Computed values

Compound, Symmetry, Case, Method, Remark, Result
monoclinic La2W3O12, "C2/c, #15", "point defect Pt_W (4-fold site), 1 out of 6", DFT (PBEsol), doubtful, theoretical widest gap in the density of states around EF 1.397 eV
hexagonal Ni3AgIn2, "P-6m2, #187", "neutral point defect Va_Ni, 36 atoms per supercell", DFT (PBEsol), -, N(E) within ~0.4 eV of EF 0.745 states/eV per atom
rhombohedral TaW6, "R-3, #148", -, r2SCAN+rVV10, -, N(E) within ~0.2 eV of EF 0.345 states/eV per atom
Ti6VSb2, P-62m, "neutral Ti vacancy (13-fold site), 27-atom cell, from the pure elements", r2SCAN meta-GGA, -, defect formation enthalpy ΔHf 2.23 eV
tetragonal Y5PdAl4(110), "P4/mmm, #123", film thickness 5.0 Å, vdW-DF2, -, work function φ 3.41 eV
orthorhombic SrZrO3, "Pnma, #62", "point defect Bi_Sr, 1 out of 8", EV93, -, cell spin magnetic moment 0.997 μ_B; largest on-site spin moment 0.443 μ_B
monoclinic Pd5Se2(001), "C2/c, #15", film thickness 8.2 Å, DFT (PBEsol), -, N(E) within ~0.2 eV of EF 0.646 states/eV per atom
Cd5Zn3S7Se, P3m1, "neutral Se-on-S antisite (site 7 of 7), 48-atom cell, from the pure elements", MACE-MPA-0 (machine-learned potential), -, defect formation enthalpy ΔHf 0.01 eV
WPt12Al3, P4/mmm, "Pb substituting for Al (site 1 of 2), 1 in 6", DFT (PBEsol), -, energy of substitution 2.86 eV
orthorhombic AgSbS, "Pnma, #62", "point defect P_S, 1 out of 8", r2SCAN meta-GGA, -, energy of substitution 1.09 eV
hexagonal Ta5CN4, "P-6m2, #187", "point defect B_N (site 2 of 2), 1 out of 16", HSE06 hybrid DFT, -, energy of substitution 3.55 eV
orthorhombic Ba2As, "Pnma, #62", -, r2SCAN meta-GGA, -, N(E) within ~0.4 eV of EF 0.661 states/eV per atom